Calculated properties

MACE-MPA-0 (machine-learned potential) gives monoclinic ScAl₃O₆ in Cm a V/N of 10 Å³ per atom.
SevenNet-l3i5 (machine-learned potential) gives Cr substituting for Mo in W3Mo2 in I4/mmm (1 in 10) a substitution energy of 0.3 eV.
DFT (LDA) predicts that v_Se (q = 0) (site 4 of 4) in orthorhombic NbW₃Se₈ in Pmm2 (relative to the pure elements, supercell of 24 atoms) (remark: doubtful: it includes the strain energy of another functional's geometry) has an E_form of 2.9 eV.
DFT-HSE06 gives trigonal In₂GaPAs₂(112̄0) in P3m1 (film thickness 8.3 Å) an E_vac − E_VBM of 5.4 eV.
PBE+D3(BJ) predicts that a two-dimensional structure of rhombohedral BiSbSeTe₂ in R3m (thickness 1 layer) has an average distance from each atom to its closest neighbor of 3.008 Å, a height difference Δz between the highest and lowest atoms of 7.184 Å and a lattice parameter along the a axis of 4.212 Å.
In experiments on bulk LiI (NaCl structure, Fm-3m), the band gap is 6.1 eV. HSE06@PBE gives rock-salt lithium iodide(110) (film thickness 4.2 Å) a computed E_g of 4.7 eV.
PET-OMat-S (machine-learned potential) gives a neutral Al vacancy (site 3 of 6) in TaNb2MoAl12 in Pmmm (32-atom cell, from the pure elements) an E_form of 1.6 eV.
DFT-PBEsol gives Pt_Pd (12-fold site) in tetragonal Pd₅InAs in P4/mmm (sublattice concentration 1/20) a lattice parameter along the a axis of 3.987 Å, a c of 6.976 Å, an avg. dopant–NN distance (12 neighbors) of 2.828 Å and a lattice volume change on a per-atom basis of 0.108 %.
PBE+D3(BJ) gives a (111) slab of SrBi₃ (slab thickness of about 12 Å) a work function of 3.9 eV.
DFT-PBE predicts that v_Ga (q = 0) (site 1 of 2) in trigonal ordered Ga₀.₅Al₀.₅N in P3m1 (relative to the pure elements, supercell of 32 atoms) has an E_form of 7.1 eV.
DFT-PBE predicts that trigonal In₂CS(112̄0) in P3m1 (film thickness 3.8 Å) has an electron affinity (EA) of 3.8 eV.
DFT (LDA) gives a neutral Se-on-Hg antisite in HgZnSeTe in R3m (28-atom cell, from the pure elements) (remark: doubtful) an E_form of 1.1 eV.